When a Ga dopant on a Zr site adjacent to a Si dopant on a Zr site (Ga_Zr–Si_Zr) in m-ZrO₂ (charge 0, spin 1/2, about C1 symmetry, nucleus: Zr with 7 O at 2.04 to 2.36 Å, 2.16 Å from the atom with the most spin) is calculated with DD-PBE0 on HSE06 geometries (remark: a lower, rearranged state exists), the quadrupolar coupling constant of ⁹¹Zr is 29.7 MHz and the Voronoi spin population of the atom is -0.004 electrons.
We ran r2SCAN with semicore states on an O atom (bonded to 3 In at 2.01 to 2.07 Å) in non-crystalline In–Ga–Zn oxide with [In]:[Ga]:[Zn] = 5:1:6 (pristine, quenched model 5) (remark: such values missed their lab check; a learned potential made the glass) and found that its ¹⁷O quadrupolar coupling constant C_Q is 5.20 MHz.